When Mo2As2P (Cm) is calculated with MVS, the D(E) averaged from about 0.4 eV below to about 0.4 eV above EF is 0.249 states/eV per atom.
When Ru4CoPt3Al8 (I4/mmm) is calculated with r2SCAN-L, the D(E) averaged from about 0.4 eV below to about 0.4 eV above EF is 0.189 states/eV per atom.